Calculated properties

Task: estimate the r²SCAN+rVV10//rev-vdW-DF2 result for the decomposition of surface-bound MoOF$_{3}$ to surface-bound MoOF$_{2}$ and fluorine adatom on Mo(321) (remark: the same calculation in rev-vdW-DF2 missed its lab check).
Answer: transition-state energy relative to the adsorbed reactant 0.05 eV

Task: estimate the optB86b-vdW on r²SCAN geometries result for migration of the Al vacancy in copper dialuminide (CuAl$_{2}$) (space group I4/mcm, tetragonal) (self-diffusion, rich limits set by the pure elements or spontaneous vacancies, ignoring other compounds) (remark: the same calculation in r2SCAN missed its lab check; diffusion in real samples may be far faster).
Answer: activation energy for diffusion including vacancy formation in the copper-rich limit 1.66 eV and activation energy for diffusion including vacancy formation in the aluminum-rich limit 1.90 eV

Q: What does B3LYP-D4/C-PCM give for the second transition state in the aqueous cleavage of the Si-N bond of Si(NH2)F2-NH2 (a cluster model of silicon nitride) by water (helped by H3PO4) (3 further explicit waters, etchant at 1 mol/L, associative path; at this point: H transfer)?
A: The Si(central)–N(leaving) bond length is 1.970 Å and the magnitude of the unstable-mode frequency is 850 1/cm.

Q: What does HSE06 (partly with r²SCAN force constants) + T-matrix and Boltzmann transport give for Pb replacing Ge (Pb$_{Ge}$) in zinc-blende GeSi (ordered model, neutral, 1e20 defects/cm³) (remark: the same calculation in r2SCAN missed its lab check; the real, disordered material conducts heat much less well)?
A: The mode-averaged phonon-defect scattering rate at 0.5 THz with only the interatomic force constants (IFCs) perturbed is 0.0014 ns⁻¹, the mode-averaged phonon-defect scattering rate at 1 THz with only the interatomic force constants (IFCs) perturbed is 0.023 ns⁻¹, the mode-averaged phonon-defect scattering rate at 1.5 THz with only the interatomic force constants (IFCs) perturbed is 0.14 ns⁻¹, the mode-averaged phonon-defect scattering rate at 2 THz with only the interatomic force constants (IFCs) perturbed is 0.87 ns⁻¹, the mode-averaged phonon-defect scattering rate at 3 THz with only the interatomic force constants (IFCs) perturbed is 38 ns⁻¹ and the mode-averaged phonon-defect scattering rate at 4 THz with only the interatomic force constants (IFCs) perturbed is 21 ns⁻¹.

Task: estimate the PBEsol ΔSCF on r²SCAN+rVV10 geometries result for a Hf atom (in Cl2Hf; bonded to 2 Cl, and to N of the surface) of the adsorbed product of the step HfCl3* → HfCl2* + Cl* (earlier: HfCl4 dissociates at its bond to Cl) on TiN(100) (clean surface) (coverage 0.86 per nm²) (remark: its lab check passed, but had no case like this; its calibration, in a metal, may not carry over; the product may have lower forms; less sure for a transition metal in a compound).
Answer: Hf 4f7/2 core-level binding energy (CLBE, Fermi-level reference, aligned to one measured peak) 15.04 eV

Q: What does B2GP-PLYP-D3(BJ)//ωB97X-D3(BJ) give for the gas-phase dissociation SiH2(OMe)2 → SiH(OMe)2 + H (remark: not checked against measurements)?
A: The bond dissociation energy D_0 is 3.94 eV.

Q: What does binary-encounter-Bethe (BEB) theory on Hartree-Fock orbitals with an ωB97M-V threshold give for gaseous MgBr(OH) (name: bromo(hydroxo)magnesium) (remark: not checked against measurements)?
A: The maximum total ionisation cross section by electron impact is 8.49 Å² and the electron energy at which the ionization cross section peaks is 64 eV.

Task: estimate the r²SCAN with a full core hole result for an O atom (neighbours Zn at 1.96 Å (which has 4 O), Ga at 1.99 Å (3 O), Zn at 2.00 Å (4 O), Zn at 2.09 Å (4 O); 3.05 Å from the defect) at an O vacancy (charge 0; the missing O was bonded to 1 In, 1 Ga and 1 Zn; nearest metals Ga at 1.5 Å, Zn at 1.7 Å, In at 2.4 Å, Zn at 3.2 Å and In at 3.7 Å) in amorphous 5:1:6 indium-gallium-zinc oxide (1 eV broadening, energy scale calibrated to ZnO's measured peak) (remark: not checked against measurements; a learned potential made the glass).
Answer: X-ray absorption cross section at the single peak of the oxygen K edge 1.26 Mb

Q: What does ωB97X-D3(BJ) give for the transition state of the gas-phase protolysis Pt(acac)2 + HCl → Pt(acac)Cl + Hacac (singlet path; Hacac: acetylacetone (enol), acac: acetylacetonate)?
A: The length of the developing hydrogen–oxygen bond is 1.13 Å and the BO_Mayer(H–O) of the forming bond is 0.52.

Q: What does r2SCAN meta-GGA give for the Σ15 (5-12)[11-2] symmetric tilt grain boundary in fcc Al?
A: The largest cavity radius, center to nearest nucleus is 2.41 Å.

Q: What does DFT-LDA give for Mg-Zr co-doped wurtzite GaN with 8.33% Mg and 8.33% Zr on the cation sites ((0001) film at 0% biaxial strain, one quasi-random Ga40Mg4Zr4N48 cell) (remark: not checked against measurements)?
A: The kt2 (electromechanical coupling) is 4.5 %.

Task: estimate the PBE0-D3(BJ)//ωB97X-D3(BJ) result for the gas-phase abstraction Ir(MeCp)(chd) + CH3 → Ir(cyclo[C(CH2)CHCHCHCH])(chd) + CH4 (chd: 1,3-cyclohexadiene) (remark: the same calculation in ωB97M-V missed its lab check on transition metals' reaction enthalpies).
Answer: ΔH of reaction at 298 K -54.7 kJ mol⁻¹

Q: What does r²SCAN+rVV10 give for 4H hexagonal BiScO3 (stress-free, space group P31c) (remark: not checked against measurements; the 4H hexagonal cell's phonons weren't tested)?
A: The mean Bi–X distance (X = bonded atom) is 2.279 Å, the Bi effective coordination number is 4.3, the mean Sc–X distance (X = bonded atom) is 2.090 Å and the Sc effective coordination number is 5.6.

Q: What does r²SCAN+rVV10 give for a gain peak (mostly the O-H stretch of hydrogen-bonded OH bonded to two Al) in the infrared difference spectrum (after less before, reacting groups only, field normal to the surface, 20 cm-1 line width) of the step O-H* + SiMe2(NMe2)2 → O-SiMe2(NMe2)* + HNMe2 on hydroxylated α-Al$_{2}$O$_{3}$(0001) with a bridging OH density of 15.3 nm⁻² (1.4 nm² cell) (remark: such values missed their lab check in r2SCAN+rVV10; the product may have lower forms)?
A: The vibrational frequency in the harmonic approximation is 3152 1/cm.

Q: What does B3LYP-D4/C-PCM give for the transition state in the aqueous cleavage of the Sn-O bond of Sn(OH)3-OSi(OH)3 (a cluster model of a silicate of Sn) by acid hydrolysis with H3O⁺ (3 further explicit waters, etchant at 1 mol/L, hydrolysis; at this point: Sn-O breaks)?
A: The Sn(central)–O(leaving) bond length is 2.994 Å and the magnitude of the unstable-mode frequency is 68 1/cm.

Q: What does r2SCAN meta-GGA give for an O atom (bonded to 2 Ga and 1 Zn at 1.86 to 1.98 Å) in amorphous 1:3:2 indium-gallium-zinc oxide (defect-free, quenched sample 2) (remark: such values missed their lab check; a learned potential made the glass)?
A: The ¹⁷O NMR quadrupolar coupling parameter C_Q is 5.79 MHz and the EFG asymmetry parameter η is 0.85.